{"formula": "InP", "case": "In-on-P antisite defect, charge +2, spin 1, about C3v symmetry, nucleus: In with 4 P at 2.55 to 2.59 Å, 6.3 Å from the atom with the most spin, mean of 3 alike", "xc": "DFT-HSE06", "remark": "the ground state is unsure; the isotropic part lacks core polarization", "smallest-magnitude principal component of the indium-115 hyperfine interaction [MHz]": 15.7, "principal ¹¹⁵In hyperfine coupling constant of intermediate magnitude [MHz]": 16.2, "principal ¹¹⁵In hyperfine coupling constant of largest magnitude [MHz]": 25.1}